At the r²SCAN with HSE06 band edges level, Ag on CdS(000-1) (remark: this method failed a lab check: a barrier's change between two contacts on one III–V crystal; this method failed a lab check: a barrier's change between two nitrides or other such compounds on Si or Ge) shows an n-type barrier height of 0.26 eV and a p-type barrier height of 1.91 eV. Experimentally, Ag on CdS has a Schottky barrier for electrons of 0.56 eV (300 K, vacuum cleaved, photoresponse).
At the r2SCAN level, β-Ga2O3 (100) contacted by TiC shows an areal energy density of the interface of -1.73 J/m^2.
According to r²SCAN+rVV10 with HSE06 band edges, Ama2 Sr2SnS4(010) on R-3c ScBO3(10-14) has a VBO (film relative to the substrate) of 2.60 eV and a CBO (film relative to the substrate) of -0.13 eV.
At the HSE06 with spin–orbit coupling level, the GaAs1−xSbx (x = 0.5625)/AlAs1−xSbx (x = 0.625) heterojunction grown on InP0.9375Sb0.0625(001) shows a CBO (second layer relative to the first layer) of 0.451 eV, a VBO (first layer relative to the second layer) of 0.386 eV, a calculated energy gap of the first layer of 0.643 eV and a calculated energy gap of the second layer of 1.480 eV.
According to r²SCAN+rVV10, a film of TiIr3 (100) on ScNiBi (100) (remark: this method failed a lab check: work of separation) has a work of separation of 3.56 J/m^2.
According to r2SCAN, AlSb (110) contacted by Sc3CoC4 has an areal energy density of the interface of 0.26 J/m^2.
According to r²SCAN+rVV10, a film of ZnTe (110) on GaP (110) has a work of separation of 0.50 J/m^2, a minimum atom–atom distance between film and substrate of 2.34 angstrom and an interface dipole potential step ΔV of -0.15 eV.
At the r²SCAN+rVV10 level, a film of Ru2Si (100) on SbI3 (01-12) (remark: this method failed a lab check: work of separation) shows a work of separation of 2.25 J/m^2.
At the r²SCAN+rVV10 with HSE06 band edges level, P41212 SiO2(001) on P21/c TaON(100) shows a VBO (film relative to the substrate) of -1.62 eV and a CBO (film relative to the substrate) of 2.86 eV.
At the HSE06 level, P-4m2 CdZnTe2(001) [zincblende (100)] on I-42d CuAlTe2(001), fit 2 (remark: not checked against measurements) shows a VBO (film relative to the substrate) of -0.32 eV and a CBO (film relative to the substrate) of -0.90 eV.
According to r²SCAN+rVV10 with HSE06 band edges, the Rb2PtS2 (011)/Nb2Se9 (010) interface has a VBO (film relative to the substrate) of -0.07 eV and a CBO (film relative to the substrate) of 0.86 eV.
According to HSE06 with spin–orbit coupling, the In0.1875Ga0.8125As0.875P0.125/Ge heterojunction grown on Ge(110) (remark: this method failed a lab check: barrier for electrons) has a CBO (second layer relative to the first layer) of 0.074 eV.
According to r²SCAN+rVV10 with HSE06 band edges, the Ba2PbO4 (110)/AlP (110) interface has a VBO (film relative to the substrate) of -1.52 eV and a CBO (film relative to the substrate) of -1.38 eV.
According to r2SCAN, NiZr on amorphous HfO2 (remark: a learned potential made the glass) has a work function Φ of the detached electrode of 3.384 eV and a work of separation W_sep without relaxation of 3.513 J/m^2.
At the a dielectric-dependent hybrid with spin–orbit coupling level, K0.5Na0.5Ta0.25Nb0.75O3/LaScO3 on Ba0.5Ca0.5SnO3(001) (remark: this method failed a lab check: barrier for electrons) shows a CBO (second layer relative to the first layer) of 2.977 eV.
According to r2SCAN, Si (001) contacted by VNi2Ga has an areal energy density of the interface of 0.13 J/m^2.
At the r²SCAN+rVV10 level, a film of ScAl3 (100) on BiInO3 (110) (remark: this method failed a lab check: work of separation) shows a work of separation of 2.70 J/m^2.
According to r²SCAN+rVV10 with HSE06 band edges, the HgCdTe2 (100) [zincblende (110)]/AgInTe2 (110) interface, coincidence cell 2 (remark: not checked against measurements) has a VBO (film relative to the substrate) of -0.03 eV and a CBO (film relative to the substrate) of -0.39 eV.
According to r²SCAN with HSE06 band edges, GaP (110) contacted by VPd2 (remark: this method failed its lab check) has an n-type barrier height of 1.46 eV and a p-type barrier height of 0.77 eV.
According to r²SCAN+rVV10, a film of tetragonal ZrO2 (101) on single-layer WS2 (remark: this method missed its lab check) has a film-normal component of the film material's bulk static dielectric tensor of 49.9 and an optical dielectric constant of the film's bulk crystal along the film normal of 5.11.
According to r2SCAN, ZnO (10-10) contacted by Ti2Pd3 has an areal energy density of the interface of -0.59 J/m^2.
At the r²SCAN with HSE06 band edges level, InGaAs2 (110) contacted by WIr3 (remark: this method failed its lab check) shows an n-type barrier height of -0.35 eV and a p-type barrier height of 0.87 eV.
According to r²SCAN+rVV10 with HSE06 band edges, the AlSb (100)/SnO (001) interface has a VBO (film relative to the substrate) of 0.30 eV and a CBO (film relative to the substrate) of 1.61 eV.
At the r2SCAN level, C in place of Ge at the interface of NiGe(212) on Ge(001) (1.55×10¹⁴ per cm²) (remark: another sort of site lies lower; the Fermi level reaches a band edge; a lone dopant may differ; an idealized interface; this method failed its lab check) shows a Schottky barrier height change for electrons relative to the clean interface of 0.01 eV.